Formula; Symmetry; Theory; Result; measured
GaMo2B2; Pmmn; r2SCAN meta-GGA; volume per atom 11.1 Å³/atom; -
MgTe; P-3m1; r2SCAN+rVV10; ΔE_f -0.96 eV per atom; MgTe (wurtzite, P63mc): formation enthalpy = -209.2 kJ/mol (298 K)
Sc2Te3; P21/m; r2SCAN+rVV10; ΔE_f -1.41 eV per atom; -
orthorhombic ReO2 (0 0 1) surface; -; r2SCAN meta-GGA; specific surface energy 2.12 J/m²; -